Calculated properties

Compound & Space group & Method & Result \\
\hline
ZnCdMgTeSe$_2$ & C2 & r²SCAN & mean Se–neighbor distance (4 nearest neighbors) 2.572 angstrom; mean Te–neighbor distance (4 nearest neighbors) 2.748 angstrom \\
AlInCu$_2$Se$_2$S$_2$ & P1 & HSE06 & mean Se–neighbor distance (4 nearest neighbors) 2.481 angstrom \\
AlInNa$_2$Se$_2$S$_2$ & C2 & r²SCAN & mean Se–neighbor distance (4 nearest neighbors) 2.685 angstrom; mean S–neighbor distance (4 nearest neighbors) 2.581 angstrom \\
Hg4SeS3 & Amm2 & r²SCAN & mean Se–neighbor distance (4 nearest neighbors) 2.664 angstrom \\
ZnCu$_2$GeTeSe$_3$ & P1 & r²SCAN & mean Se–neighbor distance (4 nearest neighbors) 2.432 angstrom \\
Cd7S4TeSe2 & Cm & HSE06 & mean Se–neighbor distance (4 nearest neighbors) 2.654 angstrom; mean Te–neighbor distance (4 nearest neighbors) 2.798 angstrom \\
GaLiSeS & I2$_1$2$_1$2$_1$ & r²SCAN & mean Se–neighbor distance (4 nearest neighbors) 2.466 angstrom \\
Zn$_2$Li$_2$Na$_2$SeS$_3$ & Cm & PBEsol & mean Se–neighbor distance (4 nearest neighbors) 2.421 angstrom; mean S–neighbor distance (4 nearest neighbors) 2.407 angstrom \\